DFT results

Mn3Pd (P-4m2)
functional: r²SCAN+DMFT at 600 K with a fixed double counting
relative resistivity variation (assumed scattering rate 1/τ → 0.1/τ): 3 %
DMFT-calculated S²/ρ in the PM phase at 600 K: 0.0 μW/(cm K²)
paramagnetic DMFT electronic thermal conductivity at 600 K: 10.4 W/(m K)

Bi2Si3O9 (P63/m)
functional: HSE06+D3
average volume per atom: 13 Å³ per atom